Calculated properties

At the HSE06 on r²SCAN geometries level, a Ga atom (bonded to 4 O; 2.87 Å from the defect) at an O vacancy (charge +2; the missing O was bonded to 1 In, 1 Ga and 2 Zn; nearest metals Zn at 2.1 Å, Zn at 2.2 Å, Ga at 2.2 Å, In at 2.3 Å and Ga at 2.9 Å) in amorphous InGaZnO4 quenched at 3 K/ps (remark: such values missed their lab check; a learned potential made the glass) shows a nuclear quadrupole coupling constant C_Q of ⁷¹Ga of 16.7 MHz.